First-principles data

* pyrite-type GeN2, +1% (001) biaxial strain: r2SCAN hole mass (harmonic mean over directions) 0.517 m_e, energy relative to the unstrained cell 2.913 meV/atom, mean in-plane stress, positive in tension 5.835 GPa
* Ag2GeS4Sr [Pmn21, No. 31], +3% (100) biaxial strain, out-of-plane dimension fixed: r2SCAN hole mass (harmonic mean over directions) 0.913 m_e, energy relative to the unstrained cell 9.481 meV/atom, mean in-plane stress, positive in tension 2.096 GPa
* C16H28N2O2Hg [C2, No. 5]: vdW-DF3-opt2 hole mass (harmonic mean over directions) 4.928 m_e
* CdSc2SnO6 [R3]: PBEsol hole mass (harmonic mean over directions) 1.593 m_e, shear modulus (Hill average) 63.35 GPa, Young's modulus (Hill average) 168.7 GPa, elastic constant C11 278.4 GPa, elastic constant C12 149.9 GPa
* tetragonal O3W [P4/ncc, No. 130], uniaxial [001] strain of -0.75%: WC (remark: doubtful) hole mass (harmonic mean over directions) 1.677 m_e
* Ag4Ga4S6TeSe [P1]: r2SCAN hole mass (harmonic mean over directions) 0.435 m_e
* Ag2CaO4Sr [C2/m, No. 12]: PBEsol+D3(BJ) hole mass (harmonic mean over directions) 0.887 m_e
* Cu2MgS4Ti [I-4, No. 82]: LDA (remark: doubtful) hole mass (harmonic mean over directions) 1.086 m_e
* Ag2Mn2NiO6 [R-3, No. 148]: r2SCAN (remark: not the ground state; doubtful) hole mass (harmonic mean over directions) 2.308 m_e
* CCl2F3I [Cmce, No. 64], uniaxial [001] strain of -1.2%: rVV10 hole mass (harmonic mean over directions) 1.297 m_e, energy relative to the unstrained cell 0.035 meV/atom, uniaxial stress, positive in tension -0.086 GPa
* Pb3CdS2Se2 [R3m]: TASK hole mass (harmonic mean over directions) 0.329 m_e
* SrLaScO4 [I4mm]: PBEsol (remark: doubtful: two programs disagree under PBEsol) hole mass (harmonic mean over directions) 1.707 m_e
* Bi3NbO7 [C2221]: r2SCAN (remark: doubtful) hole mass (harmonic mean over directions) 1.310 m_e
* CsClF6 [R-3m]: AM05 (remark: doubtful) hole mass (harmonic mean over directions) 6.914 m_e
* Mg2Zn3Te2O3 [P1]: PBEsol hole mass (harmonic mean over directions) 1.144 m_e
* MgCd4Zn3Te8 [P3m1]: r2SCAN hole mass (harmonic mean over directions) 0.314 m_e
* CuNaS3Zr [Cmcm, No. 63]: PBEsol (remark: doubtful) hole mass (harmonic mean over directions) 0.498 m_e
* Cl6In2LaNa [R3, No. 146]: TASK (remark: doubtful) hole mass (harmonic mean over directions) 4.643 m_e
* BaAlGeH [P3m1], +0.5% uniaxial strain along [0001]: TASK hole mass (harmonic mean over directions) 1.038 m_e
* Ca2SnSiP4 [I-4]: r2SCAN hole mass (harmonic mean over directions) 0.470 m_e
* Gd2O7Si2 [C2/m, No. 12]: PBEsol+SOC (remark: doubtful) hole mass (harmonic mean over directions) 1.265 m_e
* BaO12S4Sc2 [P-1, No. 2], keeping the BaSc2Se4O12 lattice: mBEEF (remark: doubtful) hole mass (harmonic mean over directions) 2.308 m_e
* C24H14N2O2Se2 [P21/c]: HSE06+D3 (remark: doubtful: two programs disagree under rVV10) hole mass (harmonic mean over directions) 4.319 m_e
* CaO12Sr3Zr4 [P-42m, No. 111]: PBEsol (remark: doubtful) hole mass (harmonic mean over directions) 0.890 m_e